| compound | case | method | remark | result |
|---|---|---|---|---|
| Si3Ge (P-4m2) with Cd on 2.08% of the Si sites (7.5×10²⁰ cm⁻³) | ordered alloy, periodic array of neutral dopants, site beside 2 Si and 2 Ge, at the undoped r2SCAN lattice, site symmetry mm2, no spin-orbit coupling | HSE06 on r²SCAN geometries | this method missed its lab check; another form is close in energy, and other methods may prefer it | theoretical hole-induced band gap change in the pristine host (jellium model, equal carrier density) -0.019 eV; optical effective mass m*_opt of the dopant-free host with as many holes and a uniform neutralizing background 0.371 m_0; unscreened plasma energy of the undoped host at the same hole concentration with a jellium background 2.37 eV |
| Ge-doped BAs (F-43m, 3.12% of B sites substituted, 1.1×10²¹ cm⁻³) | periodic charge-neutral doping, pristine r2SCAN lattice constants, SOC not included | DFT-r2SCAN | the same calculation in HSE06 missed its lab check | theoretical band gap change of the undoped host at the same electron concentration in a jellium background -0.010 eV; optical mass of the pristine host at the same free-electron density with compensating jellium 0.372 m_0; unscreened ωp of the jellium-compensated pristine host at equal electron concentration 2.06 eV |
| Re-doped InGaZnO₄ (R3m, 11.1% of In sites substituted, 1.4×10²¹ cm⁻³) | Ga and Zn ordered into separate layers, periodic impurities in the neutral charge state, lattice vectors from r2SCAN before doping, SOC off | DFT-r2SCAN | the same calculation in HSE06 missed its lab check | theoretical band gap change of the undoped host at the same electron concentration in a jellium background -0.002 eV; optical bandgap increase of the undoped host with as many excess electrons in a homogeneous neutralizing background 1.354 eV; optical mass of the pristine host at the same free-electron density with compensating jellium 0.465 m_0; unscreened ωp of the jellium-compensated pristine host at equal electron concentration 2.01 eV |
| Mg-doped BAs (F-43m, 3.12% of B sites substituted, 1.1×10²¹ cm⁻³) | periodic charge-neutral doping, pristine r2SCAN lattice constants, SOC not included | DFT-r2SCAN | the same calculation in HSE06 missed its lab check | theoretical hole-induced band gap change in the pristine host (jellium model, equal carrier density) 0.019 eV; optical effective mass m*_opt of the dopant-free host with as many holes and a uniform neutralizing background 0.348 m_0; unscreened plasma energy of the undoped host at the same hole concentration with a jellium background 2.13 eV |
| Si3Ge (P-4m2) with Tl on 3.12% of the Ge sites (3.8×10²⁰ cm⁻³) | ordered alloy, periodic array of neutral dopants, at the undoped r2SCAN lattice, no spin-orbit coupling | DFT-r2SCAN | the same calculation in HSE06 missed its lab check | theoretical hole-induced band gap change in the pristine host (jellium model, equal carrier density) 0.008 eV; optical effective mass m*_opt of the dopant-free host with as many holes and a uniform neutralizing background 0.324 m_0; unscreened plasma energy of the undoped host at the same hole concentration with a jellium background 1.27 eV |
| ZnSe (F-43m) with N on 6.25% of the Se sites (1.4×10²¹ cm⁻³) | periodic array of neutral dopants, at the undoped r2SCAN lattice, no spin-orbit coupling | TASK on r²SCAN geometries | the same calculation in HSE06 missed its lab check | theoretical hole-induced band gap change in the pristine host (jellium model, equal carrier density) 0.046 eV; optical band gap widening (undoped host, same hole concentration, jellium background) 0.470 eV; optical effective mass m*_opt of the dopant-free host with as many holes and a uniform neutralizing background 0.723 m_0; unscreened plasma energy of the undoped host at the same hole concentration with a jellium background 1.62 eV |
| Be-doped BP (F-43m, 3.12% of B sites substituted, 1.3×10²¹ cm⁻³) | periodic charge-neutral doping, pristine r2SCAN lattice constants, SOC not included | TASK on r²SCAN geometries | the same calculation in HSE06 missed its lab check | theoretical hole-induced band gap change in the pristine host (jellium model, equal carrier density) 0.020 eV; optical effective mass m*_opt of the dopant-free host with as many holes and a uniform neutralizing background 0.374 m_0; unscreened plasma energy of the undoped host at the same hole concentration with a jellium background 2.22 eV |
| N-doped ZnTe (F-43m, 6.25% of Te sites substituted, 1.1×10²¹ cm⁻³) | periodic dopant array, charge state q = 0, cell fixed to the undoped r2SCAN+rVV10 lattice, no SOC | DFT-r2SCAN | the same calculation in HSE06 missed its lab check | theoretical hole-induced band gap change in the pristine host (jellium model, equal carrier density) 0.020 eV; optical band gap widening (undoped host, same hole concentration, jellium background) 0.472 eV; optical effective mass m*_opt of the dopant-free host with as many holes and a uniform neutralizing background 0.547 m_0; unscreened plasma energy of the undoped host at the same hole concentration with a jellium background 1.67 eV |